First-principles data

Q: What does DFT-PBEsol give for monoclinic ZnCdHg₆Te₈ [No. 6]?
A: The ΔE_mix vs. Pmn21 CdHg₃Te₄ and Pmn21 ZnHg₃Te₄ is 1.708 meV/atom.